DFT results

Q: What does r2SCAN give for neutral boron on the iron site in calcite-type FeBO3 (40-atom cell, from the pure elements)?
A: The formation enthalpy is 0.65 eV.

Q: What does PET-OMat-S (machine-learned potential) give for a neutral vacancy on the sulfur sublattice (site 1 of 3) in Ti6SeS5 (P-6m2) (36-atom cell, from the pure elements)?
A: The formation enthalpy is 3.87 eV.

Q: What does MACE-MPA-0 (machine-learned potential) give for a neutral Ag vacancy (next to 8 Ag and 4 In) in Ag6InSn (P4/mmm) (32-atom cell, from the pure elements)?
A: The formation enthalpy is 0.55 eV.

Q: What does SCAN give for a neutral Al vacancy in TiRhCoAl (P4mm) (32-atom cell, from the pure elements) (remark: doubtful: it includes the strain energy of another functional's geometry)?
A: The formation enthalpy is 2.50 eV.

Q: What does PBE give for a neutral S-on-W antisite in WTaS3Se (P3m1) (24-atom cell, from the pure elements) (remark: doubtful: it includes the strain energy of another functional's geometry)?
A: The formation enthalpy is 5.38 eV.

Task: estimate the PBE+D3(BJ) result for a neutral I interstitial in MgI2O6 (P3) (27-atom cell, from the pure elements) (remark: doubtful).
Answer: formation enthalpy 3.75 eV

Task: estimate the SevenNet-0+D3(BJ) (machine-learned potential) result for a neutral vacancy on the lithium sublattice in LiF (I4/mmm) (under +0.5% of biaxial strain in the (001) plane, 32-atom cell, F-rich).
Answer: formation enthalpy 0.07 eV

Task: estimate the PBE result for a neutral native nickel interstitial in NiCo3Si8 (I4/mmm) (24-atom cell, from the pure elements) (remark: doubtful: it includes the strain energy of another functional's geometry).
Answer: formation enthalpy 0.45 eV

Task: estimate the optB88-vdW result for neutral lithium on the silver site in AgLi3 (Fm-3m) (32-atom cell, Ag-rich) (remark: doubtful: it includes the strain energy of another functional's geometry).
Answer: formation enthalpy 1.19 eV

Task: estimate the SevenNet-0+D3(BJ) (machine-learned potential) result for a neutral vacancy on the magnesium sublattice in ZnMg3O4 (Pm-3m) (32-atom cell, from the pure elements).
Answer: formation enthalpy 7.66 eV

Q: What does PET-MAD-S 1.6 (machine-learned potential) give for the neutral hydrogen interstitial in TiHfN2 (P-6m2) (36-atom cell, from the pure elements)?
A: The formation enthalpy is 0.85 eV.

Task: estimate the PBEsol result for neutral tin on the silicon site (site 1 of 2) in SnGeSi2O8 (Cmm2) (24-atom cell, from the pure elements) (remark: doubtful).
Answer: formation enthalpy 4.23 eV

Q: What does RPBE give for a neutral native arsenic interstitial in AlGa4InAs6 (P3m1) (36-atom cell, from the pure elements) (remark: doubtful: it includes the strain energy of another functional's geometry)?
A: The formation enthalpy is 3.00 eV.

Q: What does PBE give for a neutral C interstitial in Fe (I4/mmm) (32-atom cell, from the pure elements)?
A: The formation enthalpy is 0.34 eV.

Task: estimate the LDA result for a neutral N vacancy (site 1 of 4) in Ge3N4 (P31c) (28-atom cell, N-rich).
Answer: formation enthalpy 3.13 eV

Task: estimate the PBE result for a neutral vacancy on the mercury sublattice (site 2 of 3) in CdHgS2 (Cm) (36-atom cell, from the pure elements).
Answer: formation enthalpy 2.64 eV

Q: What does MACE-MPA-0+D3(BJ) (machine-learned potential) give for neutral lithium on the indium site in alpha-LiFeO2-type InLiO2 (under +1.2% of biaxial strain in the (001) plane, 32-atom cell, from the pure elements)?
A: The formation enthalpy is 2.54 eV.

Task: estimate the r2SCAN result for a neutral vacancy on the strontium sublattice in Au5Sr (P6/mmm) (54-atom cell, Au-rich).
Answer: formation enthalpy 0.30 eV

Q: What does r2SCAN+D3(BJ) give for a neutral vacancy on the bromine sublattice in SiS2-type BeBr2 (30-atom cell, Br-rich)?
A: The formation enthalpy is 4.02 eV.

Q: What does SevenNet-0+D3(BJ) (machine-learned potential) give for a neutral native boron interstitial in GaBSb2 (P-4m2) (32-atom cell, from the pure elements)?
A: The formation enthalpy is 2.05 eV.

Task: estimate the r2SCAN result for a neutral native tin interstitial in SnGa2Ag9 (P-3) (36-atom cell, from the pure elements) (remark: doubtful: the cell, or its vacuum, may be too small for this result).
Answer: formation enthalpy 1.68 eV

Q: What does rev-vdW-DF2 give for a neutral C interstitial in NiPS3 (C2/m) (30-atom cell, from the pure elements)?
A: The formation enthalpy is 2.65 eV.

Task: estimate the PBE result for a neutral vacancy on the oxygen sublattice in B3 ZnO (32-atom cell, Zn-rich).
Answer: formation enthalpy 0.84 eV

Q: What does LDA give for a neutral vacancy on the gallium sublattice in GaInTe2 (R-3m) (28-atom cell, from the pure elements)?
A: The formation enthalpy is 0.24 eV.